r²SCAN, from the optical spectrum gives K3IrB (P4/nmm) a plasma frequency of the Drude term of 3.56 eV.
r²SCAN, from the optical spectrum predicts that tetragonal AgSb2As (P4mm, #99) has a plasma frequency of the Drude term of 6.37 eV.
r²SCAN+rVV10, from the optical spectrum predicts that ZnHf4S8 (F-43m) has a plasma frequency of the Drude term of 3.28 eV.
r²SCAN+rVV10, from the optical spectrum gives cubic Sr15LaBi12Br4 (Im-3m, #229) a plasma frequency of the Drude term of 2.24 eV.
r²SCAN, from the optical spectrum predicts that AlTi4N5 (I4/mmm) has a plasma frequency of the Drude term of 6.27 eV.
r²SCAN, from the optical spectrum gives hexagonal BaPd5 (P6/mmm, #191) a plasma frequency of the Drude term of 4.19 eV.
r²SCAN, from the optical spectrum predicts that tetragonal Sr3Ca2ZrIr (P4/nmm, #129) (wavelength: 633, thickness: 10) has a plasma frequency of the Drude term of 1.92 eV.
PBEsol, from the optical spectrum gives rhombohedral Ca5Sm2Rh (R-3m, #166) (wavelength: 633, thickness: 10) a plasma frequency of the Drude term of 2.83 eV.